Calculated properties

orthorhombic HfTaN<sub>3</sub> (space group Pnma, orthorhombic) by r²SCAN → incompressibility 293 GPa
monoclinic Ca<sub>2</sub>Cu<sub>2</sub>HfS<sub>5</sub> (space group C2/m, monoclinic) by r²SCAN → incompressibility 65 GPa
RbNaZnP2O7 (space group P21/c) by r²SCAN → incompressibility 42 GPa
orthorhombic WRh<sub>7</sub> (space group Cmmm, orthorhombic) by r²SCAN → incompressibility 287 GPa
orthorhombic Ca<sub>3</sub>Zn<sub>2</sub>Ga<sub>3</sub> (space group Cmcm, orthorhombic) by r²SCAN → incompressibility 51 GPa
hexagonal lithium magnesium borate (space group P-6, hexagonal) by r²SCAN+U → incompressibility 106 GPa
tetragonal TaMoN (space group P4/nmm, tetragonal) by r²SCAN → incompressibility 323 GPa
orthorhombic YFeO3 (space group Pnma) by r²SCAN → incompressibility 193 GPa
monoclinic CrGa<sub>15</sub>Si<sub>8</sub>Te<sub>8</sub> (space group C2, monoclinic) by r²SCAN+rVV10 → incompressibility 57 GPa
cubic LiMgIrGa (space group F-43m, cubic) by r²SCAN → incompressibility 114 GPa
tetragonal LiBeAs (space group P4/nmm, tetragonal) by r²SCAN → incompressibility 57 GPa
orthorhombic Ba<sub>4</sub>MgSi<sub>2</sub>N<sub>6</sub> (space group Fddd, orthorhombic) by r²SCAN+rVV10 → incompressibility 85 GPa
NaGeNbO5 (space group P21/c) by r²SCAN+rVV10 → incompressibility 84 GPa
triclinic CoPd<sub>15</sub>Se<sub>32</sub> (space group P-1, triclinic) by r²SCAN → incompressibility 54 GPa
Bi2Sb2Te3Se3 (space group R3m) by r²SCAN+rVV10 → incompressibility 32 GPa
tetragonal BaMg<sub>6</sub>Zn<sub>2</sub> (space group P4/mmm, tetragonal) by r²SCAN → incompressibility 37 GPa